Simulation summary

Compound & Case & Method & Remark & log10 k for the surface reaction of the adsorbed reactant (k in s⁻¹, 300 °C) & log10 k for the surface reaction of the adsorbed reactant (k in s⁻¹, 400 °C) \\
\hline
α-cristobalite SiO2(101) with 4.9 single silanols per nm² & reaction O-SiH2(NEt2)* + NH2 → O-SiH2(NEtCHMe)* + NH3 (hydrogen abstraction by a radical; following O-H* + SiH2(NEt2)2 → O-SiH2(NEt2)* + HNEt2; the grafted Si is bonded to one O of the surface), 1.63 nm² cell & transition-state theory on HSE06-D3(BJ)//r²SCAN+rVV10 with a CCSD(T) cluster correction & not checked against measurements; depends by tenths of an eV on whether the radical is hydrogen-bonded; depends on whether the radical takes a hydrogen bond & 8.2 & 9.0 \\